crystal, symmetry, functional, result, experiment
tetragonal Ag15In4Sn, P4/mmm, r²SCAN, optical absorption per unit volume of a small spherical particle in water between 400 and 700 nm 20 μm²/μm³; optical absorption per unit volume of a small spherical particle in water between 700 and 1350 nm 1.6 μm²/μm³, -
Pd6Sn2Se, P-62m, r²SCAN, ρλ along the worst axis 20.3 ×10⁻¹⁶ Ω m², -
monoclinic In5S6Tl, P21/m, r2SCAN+rVV10, atomic volume 25.1 Å³ per atom, -
monoclinic KNaO3V, C2/c, r2SCAN+U, atomic volume 13.8 Å³ per atom, -
hexagonal Nd2O3, -, r2SCAN shifted to the HSE06 gap, "refractive index at 589 nm (E ⊥ c) 2.08; n (E ∥ c, λ = 589 nm) 2.04", "refractive index 2.11 (A, at 589.3 nm, in the basal plane), refractive index 2.1 (A, at 589.3 nm, along c)"
(NH4)2Mn(H2P2O7)2·2H2O, P-1, r2SCAN+U+rVV10, N-site Vzz 0.42 ×10²¹ V/m²; electric field gradient asymmetry η at the nitrogen nucleus 0.92; magnitude of e²qQ/h at the N site 0.210 MHz; position of the highest-frequency peak in the nitrogen NQR spectrum 0.206 MHz; Mn-site Vzz 2.19 ×10²¹ V/m²; electric field gradient asymmetry η at the manganese nucleus 0.40, -
CoOs(NH3)6(SCN)6, P-1, r2SCAN+rVV10, average volume of cobalt atoms by Bader partitioning 7.8 Å³; average volume of osmium atoms by Bader partitioning 15.6 Å³; average volume of carbon atoms by Bader partitioning 11.1 Å³; average volume of nitrogen atoms by Bader partitioning 17.1 Å³; average volume of hydrogen atoms by Bader partitioning 3.3 Å³; average volume of sulfur atoms by Bader partitioning 24.3 Å³, -
GaAl3, I4/mmm, r²SCAN, imaginary part of the interband dielectric function at 0.5 eV 179; imaginary part of the interband dielectric function at 0.75 eV 77; imaginary part of the interband dielectric function at 1 eV 36; imaginary part of the interband dielectric function at 1.25 eV 20; imaginary part of the interband dielectric function at 1.5 eV 30; imaginary part of the interband dielectric function at 2 eV 28, -
monoclinic IrLi4MnO6, C2, HSE06, highest Mn on-site moment magnitude within atom-centered spheres 2.70 μB; highest Ir on-site moment magnitude within atom-centered spheres 0.50 μB; highest O on-site moment magnitude within atom-centered spheres 0.12 μB, -
hexagonal Mg5Y, P6/mmm, r²SCAN, R at λ = 450 nm 70 %; R at λ = 550 nm 70 %; R at λ = 633 nm 68 %; R at λ = 650 nm 67 %, -
orthorhombic Ga2Sc5, Ibam, r²SCAN, occupation n_3d per Sc atom 1.8; EF-referenced center of mass of the occupied Sc 3d partial DOS -1.16 eV; occupation n_4s per Ga atom 1.3; EF-referenced center of mass of the occupied Ga 4s partial DOS -6.48 eV; occupation n_4p per Ga atom 2.9; EF-referenced center of mass of the occupied Ga 4p partial DOS -1.88 eV, -
orthorhombic LaNi3Y, Cmcm, r²SCAN, average volume of lanthanum atoms by Bader partitioning 21.6 Å³; average volume of yttrium atoms by Bader partitioning 17.0 Å³; average volume of nickel atoms by Bader partitioning 19.5 Å³, -